With rVV10, we obtain for Ta substituting for vanadium (Ta(V)) in 1T-VTe2 [P-3m1] (1 in 9) a density of states within about 0.4 eV of the Fermi level of 0.821 states/eV per atom, a spin polarisation near the Fermi level of 51.58 % and a largest spin moment on one atom of 1.403 μB.
Calculations on Co substituting for Mn (Co(Mn)) in TiMn2Al [P4/mmm] (1 in 16) with r2SCAN (remark: doubtful) yield a density of states within about 0.4 eV of the Fermi level of 0.580 states/eV per atom, a spin polarisation near the Fermi level of -21.73 %, a net spin moment of the cell of 26.78 μB and a largest spin moment on one atom of 2.729 μB.
Calculations on a neutral Ag vacancy defect (Vac(Ag)) (next to 8 Ag and 4 Au) in AuAg2 [I4_1/amd] (24-atom cell) with r2SCAN+SOC yield a density of states within about 0.4 eV of the Fermi level of 0.294 states/eV per atom.
With OFR2, we obtain for Mn substituting for Nb (Mn(Nb)) in L21 NbRu2Al (1 in 8) a density of states within about 0.4 eV of the Fermi level of 0.164 states/eV per atom, a spin polarisation near the Fermi level of 42.48 %, a net spin moment of the cell of 2.07 μB and a largest spin moment on one atom of 2.705 μB.
Calculations on Ti substituting for Zr (site 2 of 2) in CaZr3N4 [P63/mmc] (1 in 18) with HSE06 yield a density of states within about 0.4 eV of the Fermi level of 0.192 states/eV per atom.
With HSEsol, we obtain for Au substituting for Pd (Au(Pd)) (site 5 of 7) in Pd13Ag3 [Amm2] (1 in 26) a density of states within about 0.4 eV of the Fermi level of 0.950 states/eV per atom.
Calculations on a neutral O interstitial defect (O(i)) in Hf6GeAs2 [P31m] (27-atom cell) with HSE06 yield a density of states within about 0.4 eV of the Fermi level of 0.313 states/eV per atom.
With LDA, we obtain for a neutral Nb vacancy defect (Vac(Nb)) (4-fold site) in ordered NbWS3.5Te0.5 [P1] (24-atom cell) a density of states within about 0.4 eV of the Fermi level of 0.383 states/eV per atom.
With revTPSS, we obtain for Mg3SiO [Imma] a density of states within about 0.4 eV of the Fermi level of 0.098 states/eV per atom.
Calculations on a neutral V vacancy (site 1 of 2) in V2W [P63/mmc] (36-atom cell) with r2SCAN+D3(BJ) yield a density of states within about 0.4 eV of the Fermi level of 0.690 states/eV per atom.
With PBEsol, we obtain for a neutral Co vacancy in Sc5Co2As [Fmmm] (32-atom cell) a density of states within about 0.4 eV of the Fermi level of 0.977 states/eV per atom.
With LDA, we obtain for a neutral Pt vacancy defect (Vac(Pt)) in PtSeTe [P2_1/m] (24-atom cell) a density of states within about 0.4 eV of the Fermi level of 0.381 states/eV per atom.
Calculations on Mo substituting for Ti (Mo(Ti)) (site 3 of 3) in Ti5Ir3 [P4/mmm] (1 in 20) with OFR2 yield a density of states within about 0.4 eV of the Fermi level of 0.798 states/eV per atom.
With r2SCAN+D3(BJ)-ATM, we obtain for WGe2 [I4/mmm] a density of states within about 0.4 eV of the Fermi level of 0.220 states/eV per atom.
With WC, we obtain for Sr5Ca2 [C2/c] a density of states within about 0.4 eV of the Fermi level of 1.404 states/eV per atom.
With r2SCAN+SOC, we obtain for W substituting for Zr (W(Zr)) in ScHfZr2N [P2/m] (1 in 12) a density of states within about 0.4 eV of the Fermi level of 0.840 states/eV per atom.
Calculations on CaMgAl4 [F-43m] with AM05 yield a density of states within about 0.4 eV of the Fermi level of 0.539 states/eV per atom.
Calculations on Ga substituting for Ge (Ga(Ge)) in MgPt7Ge2Bi2 [Fmmm] (1 in 4) with HSE06 yield a density of states within about 0.4 eV of the Fermi level of 0.417 states/eV per atom.
Calculations on Mo substituting for Ti (Mo(Ti)) in Zr2TiGa2 [C2/m] (1 in 7) with r2SCAN+SOC yield a density of states within about 0.4 eV of the Fermi level of 0.874 states/eV per atom.
With LDA, we obtain for MgZrRh [P4/nmm] a density of states within about 0.4 eV of the Fermi level of 0.624 states/eV per atom.
With HISS, we obtain for a neutral Sn vacancy defect (Vac(Sn)) (next to 3 Ge and 1 Sn) in ordered Sn0.5Ge0.25Si0.25 [P-6m2] (32-atom cell) a density of states within about 0.4 eV of the Fermi level of 0.112 states/eV per atom.
With BEEF-vdW, we obtain for Sn substituting for W (Sn(W)) in WPt2 [Immm] (1 in 9) a density of states within about 0.4 eV of the Fermi level of 0.541 states/eV per atom.
Calculations on Nb2WAlC2 [P63mc] with TM yield a density of states within about 0.4 eV of the Fermi level of 0.403 states/eV per atom.
With r2SCAN, we obtain for a neutral Nb-on-W antisite in Ta2NbWC2 [P3m1] (24-atom cell) a density of states within about 0.4 eV of the Fermi level of 0.323 states/eV per atom.
With r2SCAN+D3(BJ)-ATM+SOC, we obtain for As substituting for Nb in cubic perovskite BaNbO3 [Pm-3m] (1 in 7) a density of states within about 0.4 eV of the Fermi level of 0.208 states/eV per atom.
Calculations on Pd12In3Sb [P4/mmm] with rev-vdW-DF2 yield a density of states within about 0.4 eV of the Fermi level of 0.652 states/eV per atom.
With LDA, we obtain for La2AlSi [Pmc21] a density of states within about 0.4 eV of the Fermi level of 0.908 states/eV per atom.
Calculations on Sr substituting for Mo in Mo [Im-3m] (1.85% Sr) with PBEsol yield a density of states within about 0.4 eV of the Fermi level of 0.651 states/eV per atom.
With PBEsol, we obtain for Ta substituting for Ge (Ta(Ge)) in GeCu2O4 [Fddd] (1 in 4) (remark: not the ground state) a density of states within about 0.4 eV of the Fermi level of 0.281 states/eV per atom, a spin polarisation near the Fermi level of -49.36 %, a net spin moment of the cell of 6.923 μB and a largest spin moment on one atom of 0.541 μB.
Calculations on Ni substituting for Pd (Ni(Pd)) in TiPdTe4 [P-3m1] (1 in 4) with r2SCAN+rVV10 yield a density of states within about 0.4 eV of the Fermi level of 0.604 states/eV per atom.
Calculations on P substituting for As (P(As)) (next to 3 Mo and 1 Nb) in MoNbAs3 [C2/m] (1 in 18) with HSE06 yield a density of states within about 0.4 eV of the Fermi level of 0.335 states/eV per atom.
With r2SCAN+D3(BJ), we obtain for Zr substituting for Mo in α-MoB2 [P6/mmm] (5.56% Zr) a density of states within about 0.4 eV of the Fermi level of 0.455 states/eV per atom.